[HSE06 ΔSCF on r2SCAN geometries] a-InGaZnO4 at a low density of 5.24 g/cm³, O atom (of a hydroxyl; neighbours Zn at 1.97 Å (which has 4 O), In at 2.12 Å (4 O), In at 2.49 Å (6 O); H at 0.975 Å; 0.97 Å from the defect) at interstitial H (charge +1; as a hydroxyl; nearest metals Zn at 2.4 Å, In at 2.6 Å, In at 2.9 Å, In at 3.1 Å and Ga at 3.2 Å) (remark: a learned potential made the glass; without the cell's charged background, about 0.2 eV higher per unit of positive charge): core-level O 1s binding-energy shift (relative to its element's mean in the defect-free film) = 1.94 eV